Simulation summary

Q: What does LDA on r2SCAN+rVV10 geometries give for a wurtzite-phase AlN (0001) layer between two grounded O-terminated IrO₂ (101) contacts (8 cation planes thick, rutile IrO2 strained to fit the film, single domain, polarized from bottom to top, with one N vacancy in the outermost layer at the top interface, one per 50 Å², neutral cell) (remark: not checked against measurements; an electrode reconstructed)?
A: The vacancy formation energy E_f (N₂ reference at 0 K, no correction) is 3.65 eV.

Q: What does r2SCAN+rVV10 give for the Al(111)/wz-Al₀.₆₇Sc₀.₃₃N(0001)/Al(111) heterostructure under short-circuit conditions (8 cation planes thick, ordered alloy with zigzag chains of the rarer cation, fcc Al strained to fit the film, abrupt single-domain model, polarized from bottom to top, with one N vacancy in the outermost layer at the bottom interface, one per 55 Å², neutral cell) (remark: not checked against measurements; an electrode reconstructed)?
A: The vacancy formation energy E_f (N₂ reference at 0 K, no correction) is 3.59 eV, the Bader electron transfer from the defect to the bottom electrode atoms is 0.80 and the Bader electron transfer from the defect to the top electrode atoms is 0.02.